Simulation summary

Calculations on orthorhombic C4H3F2N (No. 61) (pressurized to 2 GPa) with rVV10 yield a mean electron effective mass of 0.66 electron masses.
Calculations on triclinic C4H6N4O3S2 (No. 2) with N12 yield a mean electron effective mass of 3.27 electron masses.
Calculations on tetragonal AlCuTe2 (No. 84) with r2SCAN yield a mean electron effective mass of 0.57 electron masses.
Calculations on CdBe4S3Te2 (Imm2) (+3.38% shear strain between [001] and [100]) with LAK yield a mean electron effective mass of 0.63 electron masses.
With TASK, we obtain for zincblende CdS (+1.5% shear deformation between [110] and [001]) a mean electron effective mass of 0.21 electron masses. As measured, unstrained CdS (wurtzite, zincblende) has an electron mass of 0.21 m_e (300 K).
With PBEsol, we obtain for rhombohedral CdSnTe2 (No. 160) a mean electron effective mass of 0.43 electron masses.
With TASK, we obtain for rhombohedral CBrAs (No. 160) (-1.5% biaxial strain in (0001), no Poisson relaxation) (remark: doubtful) a mean electron effective mass of 2.89 electron masses.
With OFR2, we obtain for Ba2CaSe3 (P-3m1) a mean electron effective mass of 0.41 electron masses.
Calculations on SbGaO3 (P4mm) with HSE06+D3 yield a mean electron effective mass of 0.36 electron masses.
With PBEsol, we obtain for PbLaBiZrO6 (R3) a mean electron effective mass of 0.93 electron masses.
With rVV10, we obtain for monoclinic C30H18 (No. 15) a mean electron effective mass of 1.20 electron masses.
Calculations on tetragonal RbCsH2Cl4 (No. 97) (pressurized to 1.5 GPa) with HSE06 yield a mean electron effective mass of 0.42 electron masses.
With HLE17, we obtain for CaO a mean electron effective mass of 0.67 electron masses. As measured, CaO (phase not stated) has an electron mass of 0.68 m_e (700 to 800 K, polaron, Hall mobility).
With r2SCAN, we obtain for rhombohedral CdCsP3O6 (No. 146) a mean electron effective mass of 0.92 electron masses.
Calculations on rhombohedral SnMn2ZnO6 (No. 146) (ferromagnetic order) with r2SCAN+rVV10 yield a mean electron effective mass of 0.76 electron masses.
With PBEsol, we obtain for orthorhombic SnPb4Se2Te3 (No. 44) (+4.5% isotropic strain within the (010) plane) a mean electron effective mass of 0.14 electron masses.
Calculations on rhombohedral TlAgNa2F6 (No. 146) (pressurized to 7.5 GPa) with HSE06 yield a mean electron effective mass of 0.59 electron masses.
Calculations on rhombohedral Zn2Be2MgS5 (No. 160) (-3% biaxial strain in (10-10), no Poisson relaxation) with GAM yield a mean electron effective mass of 0.47 electron masses.
Calculations on rhombohedral Sn5SiN8 (No. 166) with AM05 yield a mean electron effective mass of 0.13 electron masses.
Calculations on cubic ZrPbS3 (No. 221) with TPSS (remark: doubtful) yield a mean electron effective mass of 0.26 electron masses.
With PBEsol, we obtain for monoclinic MoMg3O6 (No. 12) a mean electron effective mass of 1.17 electron masses.
With r2SCAN, we obtain for triclinic Cs2Sb2TeSe3 (No. 1) a mean electron effective mass of 0.65 electron masses.
With HLE16, we obtain for cubic HfPbO3 a mean electron effective mass of 0.38 electron masses.
With PBEsol, we obtain for trigonal AlAgS2 (No. 156) (+1.5% shear deformation between [1-100] and [0001]) (remark: doubtful) a mean electron effective mass of 0.37 electron masses.